Task: estimate the rev-vdW-DF2 result for HfSn2S6 (C2/m) (at 3 GPa).
Answer: average volume per atom 21.4 Å³ per atom

Q: What does GFN1-xTB (tight binding) give for InGa3N3As (P3m1)?
A: The bulk modulus K is 78 GPa.